- CsMn4P3 (P4/mmm): r²SCAN density 4.30 g/cm³, energy above competing phases -30 meV/atom, cohesive energy 3.63 eV/atom
- CaHgTl (P63mc): r²SCAN magnetic moment 0.00 μB per atom
- Cs3FeCl2F4 (P4/mmm): r²SCAN formation energy -2.60 eV per atom
- Bi2Ge2Te5 (P3m1): r²SCAN+D4 density 6.99 g/cm³; vs experimental value: Bi2Ge2Te5 (trigonal, P-3m1): density 7.17 g/cm³ (293 K, calculated from lattice parameters)
- Mo3Se2S4 (Cmcm): r²SCAN magnetic moment 0.00 μB per atom
- SrSeO3 (P21/m): HSE06 computed band gap 5.15 eV
- Li5CaYbBi3 (I4mm): r²SCAN+rVV10 bulk modulus 35 GPa
- AgMnF4 (I41md): PBE magnetic moment 0.67 μB per atom